## Cs2SnBi2 (Ibam)
HSE06 hybrid DFT results
atomic volume: 50.7 Å^3/atom

## Co2K3H9 (R3m), without spin polarization
r2SCAN meta-GGA results
calculated bandgap energy: 1.90 eV

## SiI2 (P-1)
r²SCAN+D4 results
atomic volume: 40.4 Å^3/atom

## Cu3Co2La (P6/mmm)
DFT (PBE) results
maximum local magnetic moment: 1.07 μ_B
saturation magnetic polarisation Js: 0.24 T
magnitude of the spin polarization at the Fermi level: 68 %
energy change from FM to the most stable non-FM ordering: 11 meV per magnetic atom

## Ba3SiO3 (Cmce)
DD-r²SCANH with spin-orbit coupling results
calculated bandgap energy: 1.70 eV

## Ag3KTe2 (C2/m)
HSEsol results
calculated bandgap energy: 0.86 eV

## Fe4ZrSi2 (Cmmm)
r2SCAN meta-GGA results
atomic volume: 13.6 Å^3/atom

## RbCsSe (P4/nmm)
r²SCAN+rVV10 results
heat of formation: -1.28 eV atom⁻¹

## CsVI3 (P63/mmc)
r²SCAN+U+rVV10 results
D_calc: 4.87 g/cc
energy relative to competing phases: -28 meV atom⁻¹

## Cs2TlAcI6 (Fm-3m)
HSEsol results
calculated minimum direct energy gap: 3.76 eV
calculated Eg^SOC: 3.40 eV
D_calc: 4.38 g/cc
energy relative to competing phases: 90 meV atom⁻¹

## Ni3Ti (P63/mmc), without spin polarization
r2SCAN meta-GGA results
heat of formation: -0.45 eV atom⁻¹
observed: Ni3Ti (DO24, P63/mmc): formation enthalpy = -140 kJ/mol

## ZrSc6Ge (P-6m2)
r2SCAN meta-GGA results
magnetic moment per atom: 0.34 μ_B/atom

## FeCoBa2O6 (P-3m1)
r²SCAN+U results
magnetic moment per atom: 0.00 μ_B/atom

## CrSrO2 (P4/mmm)
HSE06 hybrid DFT results
maximum local magnetic moment: 2.85 μ_B
saturation magnetic polarisation Js: 0.00 T
energy change from FM to the most stable non-FM ordering: -252 meV per magnetic atom

## orthorhombic KH2AsO4
HSE06 hybrid DFT results
heat of formation: -1.42 eV atom⁻¹
observed: KH2AsO4 (I-42d): formation enthalpy = -271.2 kcal/mol (298 K)

## AlYSe3 (Pnma)
r²SCAN+rVV10 results
D_calc: 4.09 g/cc
energy relative to competing phases: 20 meV atom⁻¹
E_coh: 4.81 eV atom⁻¹